Simulation summary

crystal	symmetry	case	theory	γ_surf [J/m²]
MgHfIr2	Fm-3m	(111) surface	PBEsol	2.65
GaLa12Ni6 (110) surface	Im-3	spin polarisation off	r²SCAN	0.85
ThTaC2	Pnma	(102) surface	r²SCAN	1.96
BiSc2O2	I4/mmm	(101) surface	PBEsol	0.86